DFT results

| crystal | symmetry | case | measured | theory | result |
|---|---|---|---|---|---|
| ZnTe(110) slab | - | film 8.7 angstroms in thickness | ZnTe (F-43m): electron affinity = 3.5 eV (300 K) | PBEsol | electron affinity (EA) 3.50 eV |
| HfTa2NbC4 | P2/m | neutral Ta vacancy (site 2 of 2), 32-atom cell | - | PBEsol | density of states N(E) averaged over approximately EF ± 0.4 eV 0.266 states/eV per atom |